Computed values

Formula & Symmetry & Functional & Remark & Result \\
\hline
lithium calcium germanate & I-42m, no. 121 & r2SCAN meta-GGA & signs depend on the cell's orientation & ionic part of the EO coefficient r$_{63}$ 0.93 pm/V; ionic part of the EO coefficient r$_{41}$ 0.20 pm/V \\
CaMg$_{2}$WO$_{6}$ & R3, no. 146 & r2SCAN meta-GGA & signs depend on the cell's orientation & ionic part of the EO coefficient r$_{33}$ -6.28 pm/V; ionic part of the EO coefficient r$_{22}$ 1.70 pm/V; ionic part of the EO coefficient r$_{13}$ -0.93 pm/V; ionic part of the EO coefficient r$_{51}$ -0.67 pm/V; ionic part of the EO coefficient r$_{11}$ -0.51 pm/V; ionic part of the EO coefficient r$_{41}$ -0.20 pm/V \\
Zr$_{2}$RuPdSb$_{2}$ & I-42d, no. 122 & r2SCAN meta-GGA & signs depend on the cell's orientation & ionic part of the EO coefficient r$_{63}$ 1.45 pm/V; ionic part of the EO coefficient r$_{41}$ 1.04 pm/V \\
brushite CaHPO$_{4}$·2H$_{2}$O & - & r2SCAN and r2SCAN+rVV10 & signs depend on the cell's orientation & ionic part of the EO coefficient r$_{33}$ -1.07 pm/V; ionic part of the EO coefficient r$_{51}$ 0.27 pm/V; ionic part of the EO coefficient r$_{42}$ -0.36 pm/V; ionic part of the EO coefficient r$_{31}$ 0.48 pm/V; ionic part of the EO coefficient r$_{13}$ 0.20 pm/V; ionic part of the EO coefficient r$_{11}$ 0.33 pm/V \\
CaGa$_{2}$Sb$_{2}$O$_{7}$ & R32, no. 155 & r2SCAN meta-GGA & signs depend on the cell's orientation & ionic part of the EO coefficient r$_{11}$ 2.29 pm/V; ionic part of the EO coefficient r$_{41}$ 0.75 pm/V \\
Zn3ScGaO6 & R3m & r2SCAN meta-GGA & signs depend on the cell's orientation & ionic part of the EO coefficient r$_{51}$ -0.02 pm/V; ionic part of the EO coefficient r$_{13}$ -0.02 pm/V; ionic part of the EO coefficient r$_{33}$ -0.09 pm/V; ionic part of the EO coefficient r$_{22}$ -0.19 pm/V \\
BaP & P-62m, no. 189 & r2SCAN and r2SCAN+rVV10 & signs depend on the cell's orientation & ionic part of the EO coefficient r$_{11}$ -0.34 pm/V \\
MgBeTe$_{2}$ & I-42d, no. 122 & r2SCAN and r2SCAN+rVV10 & signs depend on the cell's orientation & ionic part of the EO coefficient r$_{63}$ 0.52 pm/V; ionic part of the EO coefficient r$_{41}$ 0.69 pm/V \\
In$_{2}$SiTe & I-42d, no. 122 & r2SCAN and r2SCAN+rVV10 & signs depend on the cell's orientation & ionic part of the EO coefficient r$_{63}$ 0.03 pm/V; ionic part of the EO coefficient r$_{41}$ -0.11 pm/V \\
lutetium scandate & P6$_{3}$cm, no. 185 & r2SCAN meta-GGA & signs depend on the cell's orientation & ionic part of the EO coefficient r$_{33}$ -1.72 pm/V; ionic part of the EO coefficient r$_{13}$ 0.49 pm/V; ionic part of the EO coefficient r$_{51}$ 0.46 pm/V \\
Ba$_{5}$P$_{2}$OS & Cmc2$_{1}$, no. 36 & r2SCAN and r2SCAN+rVV10 & signs depend on the cell's orientation & ionic part of the EO coefficient r$_{13}$ 3.58 pm/V; ionic part of the EO coefficient r$_{51}$ 2.79 pm/V; ionic part of the EO coefficient r$_{42}$ -1.41 pm/V; ionic part of the EO coefficient r$_{33}$ 3.55 pm/V; ionic part of the EO coefficient r$_{23}$ -0.49 pm/V \\
MgCd$_{3}$Te$_{4}$ & P-43m, no. 215 & r2SCAN and r2SCAN+rVV10 & signs depend on the cell's orientation & ionic part of the EO coefficient r$_{41}$ -0.74 pm/V \\
C40 chromium disilicide & P6$_{2}$22, no. 180 & r2SCAN meta-GGA & signs depend on the cell's orientation & ionic part of the EO coefficient r$_{41}$ 0.29 pm/V \\
Hf$_{3}$O$_{3}$N$_{2}$ & Cm, no. 8 & r2SCAN meta-GGA & signs depend on the cell's orientation & ionic part of the EO coefficient r$_{62}$ -1.30 pm/V; ionic part of the EO coefficient r$_{53}$ 1.17 pm/V; ionic part of the EO coefficient r$_{21}$ -0.87 pm/V; ionic part of the EO coefficient r$_{11}$ -0.91 pm/V; ionic part of the EO coefficient r$_{31}$ 0.41 pm/V; ionic part of the EO coefficient r$_{23}$ -0.72 pm/V \\
Na$_{3}$VO$_{4}$·3H$_{2}$O & R3, no. 146 & r2SCAN meta-GGA & signs depend on the cell's orientation & ionic part of the EO coefficient r$_{22}$ -1.71 pm/V; ionic part of the EO coefficient r$_{33}$ -1.63 pm/V; ionic part of the EO coefficient r$_{11}$ -1.29 pm/V; ionic part of the EO coefficient r$_{51}$ -0.13 pm/V; ionic part of the EO coefficient r$_{41}$ 0.38 pm/V; ionic part of the EO coefficient r$_{13}$ -0.30 pm/V \\
ZnBeS$_{2}$ & Pmn2$_{1}$, no. 31 & r2SCAN meta-GGA & signs depend on the cell's orientation & ionic part of the EO coefficient r$_{42}$ 0.06 pm/V; ionic part of the EO coefficient r$_{23}$ 0.10 pm/V; ionic part of the EO coefficient r$_{51}$ -0.15 pm/V; ionic part of the EO coefficient r$_{13}$ -0.16 pm/V; ionic part of the EO coefficient r$_{33}$ -0.05 pm/V \\